formula, space group, system, method, remark, result
MgTlAlGeAs4, "I-4, no. 82", -, r2SCAN+rVV10, -, density 5.17 g/cm³; energy above competing phases 43 meV/atom; cohesive energy 3.32 eV/atom
HgZn2Sb3, "P21/c, no. 14", -, Boltzmann equation in r2SCAN, without scattering by electrons, ratio of the best direction's lattice thermal conductivity to the worst's at 300 K by the Boltzmann equation in r2SCAN 1.99; lattice thermal conductivity in its worst direction at 300 K by the Boltzmann equation in r2SCAN 0.52 W/(m K); mean lattice thermal conductivity at 300 K by the Boltzmann equation in r2SCAN 0.73 W/(m K)
Ni4ZnAl2Ge, "I4/mmm, no. 139", -, r2SCAN, -, calculated band gap 0.00 eV
FeAlV2O8, "P-1, no. 2", -, "r2SCAN+U, with HSE06's ε∞", -, static permittivity 38.5
orthorhombic ruthenium ditelluride, -, "temperature: 900, bands: hse06, carriers: electrons, doping: 19", r2SCAN's bands fitted to HSE06's (with spin-orbit coupling), -, "band gap of the bands used, in HSE06 with spin-orbit coupling 0.97 eV"
CaZn3Sb8O16, "P2, no. 3", -, r2SCAN+rVV10, -, energy of formation -1.62 eV/atom
Ti2TaWC4, I-4m2, -, r2SCAN, -, volume 10.4 Å³/atom
Si4C3, I213, (110) surface, r2SCAN, -, surface energy 2.09 J/m2
rhombohedral lanthanum tungsten nitride, -, -, r2SCAN, -, energy of formation -1.22 eV/atom
OsAsSe, "P21/c, no. 14", -, r2SCAN+rVV10, -, calculated band gap 1.30 eV
CaMnAlF7, P2/m, (011) surface, r2SCAN+U, -, ionization energy 5.95 eV
AgBi3O6 (10-2) surface, "P21/c, no. 14", -, r2SCAN, may be polar, surface energy 0.73 J/m2